Simulation summary

Crystal	Case	Method	Remark	Stiffness coefficient C11 [GPa]	Stiffness coefficient C22 [GPa]	Stiffness coefficient C33 [GPa]	Stiffness coefficient C23 [GPa]	Stiffness coefficient C13 [GPa]	Stiffness coefficient C12 [GPa]
polar orthorhombic (Pca21) HfO2 with Y on 6.25% of the cation sites and V on 6.25% of the cation sites	stress-free, one quasi-random Hf28Y2V2O64 cell, single domain, axis 1 the long one and 3 along the polarization as counted from fluorite	LDA	not checked against measurements	296	365	346	104	65	107